Formula, Space group, Case, Method, Result
1T-HfTe2, P-3m1, "W substituting for Hf, 1 in 9", r2SCAN, density of states within about 0.4 eV of the Fermi energy 0.348 states/eV per atom
Mn6BSi2, P-62m, -, r2SCAN, average volume per atom 12.0 Å3/atom